transition-state theory on r²SCAN+rVV10 run on otherwise hydrogen-covered silicon (110) surface, reaction SiH2Cl2(g) → SiH2Cl* + Cl* (dissociative adsorption) at two bonded surface atoms (bare Si and bare Si), 1.25 nm² cell (remark: this method missed its lab check on barriers) finished: base-10 logarithm of the rate constant (s⁻¹) at 800 °C, with the adsorbed state as the initial state = 11.5, base-10 logarithm of the rate constant (s⁻¹) at 1000 °C, with the adsorbed state as the initial state = 11.5
transition-state theory on RPBE//r²SCAN+rVV10 run on hydroxylated α-cristobalite SiO2(101) with 4.9 single silanols per nm², reaction O-AlMe(OiPr)* → O-AlMe(OH)* + MeCH=CH2 (alkene elimination; following O-H* + AlMe2(OiPr) → O-AlMe(OiPr)* + CH4; the grafted Al is bonded to one O and one OH of the surface), 1.63 nm² cell (remark: not checked against measurements) finished: log10[k(100 °C)/s⁻¹] = -11.4, log10[k(200 °C)/s⁻¹] = -6.2, log10[k(300 °C)/s⁻¹] = -2.9, log10[k(400 °C)/s⁻¹] = -0.5